Simulation summary

According to HSE06 at r2SCAN's lattice, the H–H complex (H_i–H_i) in alpha-calcium difluoride (D3d configuration in charge state 0) has a hydrogen–hydrogen bond distance in the defect centre of 0.730 Å.

According to HSE06 at r2SCAN's lattice, the H–H complex (H_i–H_i) in gallium(III) antimonide (net charge 0, C1 with pseudo-Cs symmetry) has a H–H bond length at the defect (64-site supercell, single k-point) of 0.756 Å.